Comparing methods with experiment: density

Ti3O5 (C2/m): calculated: PBE 4.21 g/cm³; r2SCAN+rVV10 4.32 g/cm³; HSE06 4.18 g/cm³; PBEsol 4.37 g/cm³; r2SCAN 4.28 g/cm³; r2SCAN+U 4.13 g/cm³ | measured: 4.24 g/cm³ (monoclinic, theoretical density); 4.21 g/cm³ (298 K); 4.11 g/cm³ (high-temperature monoclinic (anosovite-like), 298 K, X-ray density, metastable at room temperature)
β-Li2TiO3 (C2/c): calculated: r2SCANh 3.48 g/cm³; r2SCAN+rVV10 3.49 g/cm³; r2SCAN+U 3.44 g/cm³; HSE06 3.47 g/cm³; r2SCAN 3.46 g/cm³; PBE 3.362 g/cm³ | measured: 3.42 g/cm³
MnSiN2 (Pna21): calculated: r2SCAN 4.31 g/cm³; PBE 4.287 g/cm³; HSE06 4.27 g/cm³; PBEsol 4.441 g/cm³ | measured: 4.22 g/cm³ (β-NaFeO2 type, directly measured, not X-ray)
LiBC4N4 (P-43m): calculated: PBEsol 1.218 g/cm³; HSE06 1.21 g/cm³; PBE 1.19 g/cm³; r2SCAN 1.22 g/cm³; r2SCAN+rVV10 1.24 g/cm³ | measured: 1.228 g/cm³ (cubic, calculated from X-ray cell)
brannerite-type CdV2O6: calculated: PBEsol 4.855 g/cm³; r2SCAN+U 4.81 g/cm³; r2SCAN 4.8 g/cm³; r2SCANh 4.82 g/cm³; r2SCAN+rVV10 4.89 g/cm³; r2SCAN+D4 4.86 g/cm³ | measured: 4280 kg/m³, or 4.28 g/cm³
SrUO3 (Pnma): calculated: r2SCAN 7.72 g/cm³; r2SCAN+U 7.69 g/cm³ | measured: 7.78 g/cm³ (perovskite, from unit-cell volume)
Nd2S3 (Pnma): calculated: r2SCAN 5.35 g/cm³; r2SCAN+rVV10 5.41 g/cm³; HSE06+D3 5.63 g/cm³ | measured: 5.46 g/cm³ (orthorhombic, 298 K); 5.49 g/cm³ (orthorhombic)
KHF2 (I4/mcm): calculated: LDA 2.672 g/cm³ | measured: 2.36 g/cm³; 2.37 g/cm³
LiEu3O4 (Pnma): calculated: r2SCAN 7.69 g/cm³ | measured: 7.51 g/cm³ (single crystal, X-ray density)
rock-salt LaS (Fm-3m): calculated: PBEsol 5.805 g/cm³; r2SCAN+rVV10 5.63 g/cm³; r2SCAN 5.56 g/cm³; PBE 5.591 g/cm³; LDA 5.913 g/cm³ | measured: 5.75 g/cm³ (cubic)
CaB6O10 (P21/c): calculated: r2SCAN 2.54 g/cm³ | measured: 2.546 g/cm³ (single crystal, X-ray density, X-ray diffraction)
Ca4Pb6Si6O21Cl2 (P63/m): calculated: r2SCAN+rVV10 5.68 g/cm³ | measured: 5.63 g/cm³ (nasonite, X-ray cell)
RbMnBr3 (P63/mmc): calculated: r2SCAN 4.01 g/cm³; r2SCAN+rVV10 4.18 g/cm³; r2SCAN+U 3.93 g/cm³; PBE 3.817 g/cm³; r2SCAN+U+rVV10 4.1 g/cm³ | measured: 4 g/cm³ (CsNiCl3 type, X-ray diffraction); 3.98 g/cm³ (CsNiCl3 type, 298 K, pycnometry)
cubic perovskite CsCdF3 (Pm-3m): calculated: PBE0 5.5 g/cm³; r2SCAN+rVV10 5.7 g/cm³; HSE06 5.447 g/cm³; PBEsol 5.632 g/cm³; PBE 5.299 g/cm³; r2SCAN0 5.68 g/cm³; r2SCAN 5.597 g/cm³ | measured: 5.639 g/cm³ (perovskite (cubic), 298 K, X-ray)
Br (Cmce): calculated: r2SCAN+rVV10 4.35 g/cm³; r2SCAN+D3(BJ) 4.248 g/cm³; HSE06+D3 3.732 g/cm³; rev-vdW-DF2 4.399 g/cm³; r2SCAN+D3 4.24 g/cm³; rVV10 4.306 g/cm³ | measured: 4.05 g/cm³ (solid, solid); 4.2 g/cm³ (orthorhombic, 0 K); 3.937 g/cm³ (solid, 265.9 K, solid at melting point); 4.1 g/cm³ (orthorhombic)
marcasite FeTe2 (Pnnm): calculated: PBEsol 8.451 g/cm³; PBE 8.061 g/cm³; LDA 8.6 g/cm³; r2SCAN+rVV10 8.23 g/cm³; r2SCAN 8.13 g/cm³; rev-vdW-DF2 8.166 g/cm³ | measured: 8.094 g/cm³ (frohbergite, X-ray)